Computed values

At the Boltzmann equation in r²SCAN, with Si's mass set to 112.4 level, chalcopyrite cadmium silicon diphosphide (temperature: 300, grain: 20, mass of: Si, mass: 112.4) shows a mean LTC at 300 K and 20 nm grain size from BTE calculations with the r2SCAN meta-GGA after changing one element's atomic mass of 2.55 W/(m·K).